| compound | system | method | remark | largest barrier from a minimum on the path itself [eV] | ΔE_des (gaseous product) [eV] |
|---|---|---|---|---|---|
| clean Mo(110) | reaction C2H5O* → C2H4O + H* at a full inhibitor layer of ethanol (bound by EtOH → C2H5O* + ½ H2; 5.9 per nm²), 1.54 nm² supercell | rev-vdW-DF2//r²SCAN+rVV10 | r2SCAN+rVV10 missed its lab check on layers' densities and losses | 0.71 | 1.44 |